Crystal	Space group	Functional	Remark	Result	experiment
MnSiON	Pca2_1	r²SCAN+U and HSE06	-	electronic permittivity 5.70; ionic permittivity 5.24; refractive index 2.39; birefringence 0.141; reflectance below the gap 0.168; electronic polarisability 7.87 Å³ per formula unit	-
CuBiO3	Pnma	HSE	-	electronic permittivity 6.52; refractive index 2.55; birefringence 0.361; reflectance below the gap 0.191; electronic polarisability 11.2 Å³ per formula unit	-
Ni3B7O13Cl	F-43c	r²SCAN+U and HSE06	has imaginary modes	electronic permittivity 3.23; refractive index 1.80; birefringence 0.000; reflectance below the gap 0.081; electronic polarisability 21.9 Å³ per formula unit; highest polar longitudinal frequency 1275 cm-1	-
EuAu3(CN)6·3H2O	P6_3/mcm	PBEsol+U	-	electronic permittivity 4.68; ionic permittivity 2.10; refractive index 2.16; birefringence 0.248; reflectance below the gap 0.135; electronic polarisability 42.9 Å³ per formula unit	-
MnCl2·2H2O	C2/m	r²SCAN+U+rVV10 and HSE06	has imaginary modes	electronic permittivity 2.70; ionic permittivity 4.57; refractive index 1.64; birefringence 0.101; reflectance below the gap 0.059; electronic polarisability 9.82 Å³ per formula unit	refractive index 1.584 (at 589 nm, least principal value, 293 K)
ScCa2SbO6	C2/m	HSE	-	electronic permittivity 3.67; refractive index 1.91; birefringence 0.012; reflectance below the gap 0.098; electronic polarisability 13.8 Å³ per formula unit	-
Sn2FeZnO6	P1	HSE	-	electronic permittivity 4.05; refractive index 2.01; birefringence 0.061; reflectance below the gap 0.113; electronic polarisability 14.0 Å³ per formula unit	-
CaHfO3 (calcium hafnate)	Cmcm	HSE	-	electronic permittivity 3.85; refractive index 1.96; birefringence 0.015; reflectance below the gap 0.106; electronic polarisability 7.49 Å³ per formula unit	-
double perovskite RuLuBa2O6	-	HSE	-	electronic permittivity 5.12; refractive index 2.26; birefringence 0.000; reflectance below the gap 0.150; electronic polarisability 19.6 Å³ per formula unit	-
Ca2CrN3	P-1	HSE	-	electronic permittivity 5.86; refractive index 2.42; birefringence 0.437; reflectance below the gap 0.173; electronic polarisability 12.0 Å³ per formula unit	-
Bi2YO4Br	P4/mmm	HSE	-	electronic permittivity 5.12; refractive index 2.26; birefringence 0.161; reflectance below the gap 0.150; electronic polarisability 19.2 Å³ per formula unit	-
InBi3Te6	R3m	r²SCAN and r²SCAN+rVV10	-	electronic permittivity 22.3; ionic permittivity 53.5; refractive index 4.73; birefringence 0.654; reflectance below the gap 0.424; electronic polarisability 71.2 Å³ per formula unit	-
LuRbO2	R-3m	HSE	-	electronic permittivity 3.37; refractive index 1.84; birefringence 0.081; reflectance below the gap 0.087; electronic polarisability 6.84 Å³ per formula unit	-
KNiCl3 (potassium nickel trichloride)	P6_3cm	HSE	-	electronic permittivity 2.88; refractive index 1.70; birefringence 0.101; reflectance below the gap 0.067; electronic polarisability 11.1 Å³ per formula unit	-
PdCaF6	R-3	HSE	-	electronic permittivity 2.47; refractive index 1.57; birefringence 0.022; reflectance below the gap 0.049; electronic polarisability 8.92 Å³ per formula unit	-
TiY4Si2O9F6	Cmcm	HSE	-	electronic permittivity 2.98; refractive index 1.73; birefringence 0.039; reflectance below the gap 0.071; electronic polarisability 26.4 Å³ per formula unit	-
α-bismuth tantalate	-	HSE	-	electronic permittivity 5.00; refractive index 2.24; birefringence 0.057; reflectance below the gap 0.146; electronic polarisability 11.4 Å³ per formula unit	-
Fe2Cu3CaSb2O12	Pn-3	r²SCAN+U and HSE06	-	electronic permittivity 4.82; ionic permittivity 13.1; refractive index 2.20; birefringence 0.000; reflectance below the gap 0.140; electronic polarisability 28.3 Å³ per formula unit	-
PdMg2O4	Cmmm	r²SCAN	-	electronic permittivity 4.63; ionic permittivity 4.16; refractive index 2.15; birefringence 0.661; reflectance below the gap 0.133; electronic polarisability 9.90 Å³ per formula unit	-
I2O5 (iodine pentoxide)	P2_1/c	HSE	-	electronic permittivity 4.32; refractive index 2.08; birefringence 0.367; reflectance below the gap 0.123; electronic polarisability 13.8 Å³ per formula unit	-
Bi6ZnO16S2	C2	r²SCAN	-	electronic permittivity 4.32; ionic permittivity 19.6; refractive index 2.08; birefringence 0.175; reflectance below the gap 0.123; electronic polarisability 45.3 Å³ per formula unit	-
SnBeAsP	Cc	HSE	-	electronic permittivity 10.2; refractive index 3.19; birefringence 0.107; reflectance below the gap 0.273; electronic polarisability 15.1 Å³ per formula unit	-
CuBaSi2P3	P2_1/m	r²SCAN	-	electronic permittivity 9.54; ionic permittivity 5.82; refractive index 3.09; birefringence 0.617; reflectance below the gap 0.261; electronic polarisability 27.0 Å³ per formula unit	-
SrCaCoP2O8	P-1	PBEsol+U	-	electronic permittivity 3.16; ionic permittivity 6.38; refractive index 1.78; birefringence 0.047; reflectance below the gap 0.078; electronic polarisability 16.2 Å³ per formula unit	-